DFT results

## formation of dissolved [Mg(HPO₄)(H₂O)₅] from [Mg(H₂O)₆]²⁺ and HPO₄²⁻ in water with release of H₂O, ligand, in any protonation state: phosphate
ωB97M-V/C-PCM//B3LYP-D4 with no outer waters results
remark: the same calculation in ωB97M-V/SMD missed its lab check
binding constant expressed as log10 K at 25 °C: 19.0

## the aqueous equilibrium [FeF(H2O)5]²⁺ + F⁻ ⇌ [FeF2(H2O)4]⁺ + H2O
r2SCAN-D4/SMD//B3LYP-D4 with 12 explicit outer waters results
remark: the same calculation in ωB97M-V/SMD missed its lab check; the method's mean absolute error on like measurements is 1.9 log units
binding constant expressed as log10 K at 25 °C: 5.6

## conversion of aqueous [Hg(H₂O)₆]²⁺ to [Hg(CH₃N₅)(OH)(H₂O)₂]⁺ with uptake of one CH₂N₅⁻ and loss of 3 H₂O, ligand, in any protonation state: 5-aminotetrazolate
PBE0-D3(BJ)/SMD//B3LYP-D4 with 12 explicit outer waters results
remark: the same calculation in ωB97M-V/SMD missed its lab check; the method's mean absolute error on like measurements is 2.2 log units
binding constant expressed as log10 K at 25 °C: 8.7

## reaction [Hg(H₂O)₆]²⁺ + C₂H₃N₃ ⇌ [Hg(C₂H₃N₃)(H₂O)₅]²⁺ + H₂O in aqueous solution, ligand, in any protonation state: 1,2,4-triazole
r2SCAN-D4/SMD//B3LYP-D4 with 12 explicit outer waters results
remark: the same calculation in ωB97M-V/SMD missed its lab check; the method's mean absolute error on like measurements is 1.9 log units
binding constant expressed as log10 K at 25 °C: 4.6

## binding of CH₂N₅⁻ to [Ni(CH₂N₅)(H₂O)₅]⁺ in water to form [Ni(CH₂N₅)₂(H₂O)₄] and H₂O, ligand, in any protonation state: 5-aminotetrazolate
PBE0-D3(BJ)/SMD//B3LYP-D4 with no outer waters results
remark: the same calculation in ωB97M-V/SMD missed its lab check; the method's mean absolute error on like measurements is 8.8 log units
binding constant expressed as log10 K at 25 °C: 6.6

## reaction [Mn(H₂O)₆]²⁺ + C₆H₅O₇³⁻ ⇌ [Mn(C₆H₅O₇)(H₂O)₄]⁻ + 2 H₂O in aqueous solution, ligand, in any protonation state: citrate
ωB97M-V/C-PCM//B3LYP-D4 with no outer waters results
remark: the same calculation in ωB97M-V/SMD missed its lab check
binding constant expressed as log10 K at 25 °C: 25.1

## aqueous equilibrium [Fe(CN)3(H2O)3]⁻ + CN⁻ ⇌ [Fe(CN)4(H2O)2]²⁻ + H2O, ligand, in any protonation state: cyanide
ωB97M-V/SMD//B3LYP-D4 with 12 explicit outer waters results
remark: this method missed its lab check; the method's mean absolute error on like measurements is 1.8 log units; a species may have a lower form
binding constant expressed as log10 K at 25 °C: 5.3
standard free energy of reaction (ΔG°_r, 25 °C): -30.1 kJ/mol

## stepwise complex formation equilibrium [CoCl₂(H₂O)₄] + Cl⁻ ⇌ [CoCl₃(H₂O)₃]⁻ + H₂O in aqueous medium
r2SCAN-D4/SMD//B3LYP-D4 with 12 explicit outer waters results
remark: the same calculation in ωB97M-V/SMD missed its lab check; the method's mean absolute error on like measurements is 1.9 log units
binding constant expressed as log10 K at 25 °C: -3.2

## Cl⁻ binding to [Co(H₂O)₆]³⁺ in water to give [CoCl(H₂O)₅]²⁺ and H₂O
r2SCAN-D4/SMD//B3LYP-D4 with no outer waters results
remark: the same calculation in ωB97M-V/SMD missed its lab check; the method's mean absolute error on like measurements is 8.8 log units
binding constant expressed as log10 K at 25 °C: 15.7

## aqueous equilibrium [Al(SO4)(H2O)5]⁺ + SO4²⁻ ⇌ [Al(SO4)2(H2O)4]⁻ + H2O, ligand, in any protonation state: sulfate
LC-ωPBE-D3(BJ)/SMD//B3LYP-D4 with no outer waters results
remark: the same calculation in ωB97M-V/SMD missed its lab check; the method's mean absolute error on like measurements is 8.8 log units
binding constant expressed as log10 K at 25 °C: 13.5

## ligand exchange reaction [TiCl₃(H₂O)₃]⁺ + Cl⁻ → [TiCl₄(H₂O)₂] + H₂O in water
DLPNO-CCSD(T)/CBS//B3LYP-D4 plus ωB97M-V/SMD solvation with no outer waters results
remark: the same calculation in ωB97M-V/SMD missed its lab check; the method's mean absolute error on like measurements is 9.5 log units
binding constant expressed as log10 K at 25 °C: 12.1

## Cl⁻ coordination to the [BiCl₂(H₂O)₆]⁺ cation in water, giving neutral [BiCl₃(H₂O)₃] with loss of 3 H₂O
PBE0-D3(BJ)/SMD//B3LYP-D4 with 12 explicit outer waters results
remark: the same calculation in ωB97M-V/SMD missed its lab check; the method's mean absolute error on like measurements is 2.2 log units
binding constant expressed as log10 K at 25 °C: 5.0

## conversion of aqueous [Cd(H₂O)₇]²⁺ to [Cd(CH₂N₅)(H₂O)₅]⁺ with uptake of one CH₂N₅⁻ and loss of 2 H₂O, ligand, in any protonation state: 5-aminotetrazolate
ωB97M-V/SMD//B3LYP-D4 with no outer waters results
remark: this method missed its lab check; the method's mean absolute error on like measurements is 8.1 log units
binding constant expressed as log10 K at 25 °C: 5.1
standard free energy of reaction (ΔG°_r, 25 °C): -29.3 kJ/mol

## reaction [Pd(NH₃)(H₂O)₃]²⁺ + NH₃ ⇌ [Pd(NH₃)₂(H₂O)₂]²⁺ + H₂O in aqueous solution
ωB97M-V/SMD//B3LYP-D4 with 12 explicit outer waters results
remark: this method missed its lab check; the method's mean absolute error on like measurements is 1.8 log units
binding constant expressed as log10 K at 25 °C: 10.1
standard free energy of reaction (ΔG°_r, 25 °C): -57.4 kJ/mol

## reaction [Pd(H₂O)₄]²⁺ + C₃H₄N₂ ⇌ [Pd(C₃H₄N₂)(H₂O)₃]²⁺ + H₂O in aqueous solution, ligand, in any protonation state: pyrazole
ωB97M-V/SMD//B3LYP-D4 with 12 explicit outer waters plus a DLPNO-CCSD(T) correction found without them results
remark: the same calculation in ωB97M-V/SMD missed its lab check; the method's mean absolute error on like measurements is 2.3 log units; a structure keeps a stray imaginary mode
binding constant expressed as log10 K at 25 °C: 10.0

## the aqueous equilibrium [Bi(NH3)4(H2O)4]³⁺ + NH3 ⇌ [Bi(NH3)5(H2O)2]³⁺ + 2 H2O
PBE0-D3(BJ)/SMD//B3LYP-D4 with no outer waters results
remark: the same calculation in ωB97M-V/SMD missed its lab check; the method's mean absolute error on like measurements is 8.8 log units
binding constant expressed as log10 K at 25 °C: 3.3